Computed values

formula; space group; case; theory; remark; VBM depth below vacuum [eV]
ordered Sb₂Se₁.₅Te₁.₅; Cm, No. 8; 2D sheet, 2-layer slab; HSE06@PBE; doubtful; 4.77
In₆TeSSe₄; Cm, No. 8; 2D sheet, 2-layer slab; HSE06@PBE; doubtful; 5.59
ordered Cd₀.₅Mg₀.₅Cl₂; C2/m, No. 12; 2D sheet, 3-layer slab; PBEsol+D3(BJ); -; 7.95
black arsenic; -; 2D sheet, 2-layer slab; LDA; -; 4.66
β-Si3N4; P63/m; (0001) surface, 7.3 Å film; HSE06@PBE; -; 6.68
In₃AsSb₂; Imm2, No. 44; (0 1 0) slab, 20.3 Å thick film; HSE; -; 4.92
w-boron nitride; P6₃mc, No. 186; (112̄0) slab, 6.4 Å thick film; HSE; -; 7.35
Ga3Al2Sb5; R3m; (11-20) surface, 8.8 Å film; GGA-PBE; -; 4.66
ordered AlAs₀.₅P₀.₅; Pmc2₁, No. 26; (0 1 0) slab, 13.6 Å thick film; GGA-PBE; -; 5.33
plumbous bromide; Cmce, No. 64; 2D sheet, 2-layer slab; LDA; -; 7.07
LaSH; P4/nmm, No. 129; (1 0 0) slab, 4.1 Å thick film; GGA-PBE; -; 5.31
thortveitite-type indium digermanate; -; (1 1 0) slab, 15.7 Å thick film; HSE06@PBE; -; 8.79